LAK + Boltzmann transport with a constant mean free path predicts that hexagonal Pt-Tl compound Pt₃Tl₂ [No. 194] (structure optimized with r2SCAN) (remark: the same calculation in r2SCAN missed its lab check; the mean Hall coefficient's sign depends on the scattering that is assumed) has a Hall carrier density at 295 K from the absolute value of the average Hall coefficient of 0.732 ×10²² cm⁻³ and a 295 K Hall mobility per nm of MFP of 1.27 cm²/(V s). PBEsol + Boltzmann transport with a constant mean free path predicts that hexagonal ZrRuSi (zirconium ruthenium silicide) [No. 189] (structure optimized with r2SCAN) (remark: the same calculation in r2SCAN missed its lab check; so anisotropic that a polycrystal's value can lie far from the mean) has a Hall carrier density at 295 K from the absolute value of the average Hall coefficient of 2.26 ×10²² cm⁻³ and a 295 K Hall mobility per nm of MFP of 1.83 cm²/(V s). r²SCAN + SOC + Boltzmann transport with a constant mean free path predicts that tetragonal MoB (structure optimized with r2SCAN) (remark: the same calculation in r2SCAN missed its lab check) has a Hall carrier density at 295 K from the absolute value of the average Hall coefficient of 5.16 ×10²² cm⁻³ and a 295 K Hall mobility per nm of MFP of 1.15 cm²/(V s). LAK + Boltzmann transport with a constant mean free path gives L12 Pd3Sn [Pm-3m] (r2SCAN structure) (remark: the same calculation in r2SCAN missed its lab check) a Hall carrier density at 295 K from the absolute value of the average Hall coefficient of 0.202 ×10²² cm⁻³ and a 295 K Hall mobility per nm of MFP of 8.54 cm²/(V s). r²SCAN + SOC + Boltzmann transport with a constant mean free path gives hexagonal Pt-Pb compound PtPb [No. 194] (structure optimized with r2SCAN) (remark: the same calculation in r2SCAN missed its lab check; the mean Hall coefficient's sign depends on the scattering that is assumed) a Hall carrier density at 295 K from the absolute value of the average Hall coefficient of 11.8 ×10²² cm⁻³ and a 295 K Hall mobility per nm of MFP of 0.493 cm²/(V s). r²SCAN + Boltzmann transport with a constant mean free path predicts that Ni3Sn-type AlLa₃ (structure optimized with r2SCAN) (remark: this method missed its lab check) has a Hall carrier density at 295 K from the absolute value of the average Hall coefficient of 5.34 ×10²² cm⁻³ and a 295 K Hall mobility per nm of MFP of 0.782 cm²/(V s). HSE06 + Boltzmann transport with a constant mean free path gives orthorhombic Ca-Pt-Cd compound CaPtCd [No. 62] (geometry optimized at the r²SCAN level, axis convention b < a < c) (remark: the same calculation in r2SCAN missed its lab check) a Hall carrier density at 295 K from the absolute value of the average Hall coefficient of 4.08 ×10²² cm⁻³ and a 295 K Hall mobility per nm of MFP of 0.911 cm²/(V s). r²SCAN + SOC + Boltzmann transport with a constant mean free path gives MoAl12 [Im-3] (r2SCAN structure) (remark: the same calculation in r2SCAN missed its lab check) a Hall carrier density at 295 K from the absolute value of the average Hall coefficient of 1.10 ×10²² cm⁻³ and a 295 K Hall mobility per nm of MFP of 2.59 cm²/(V s).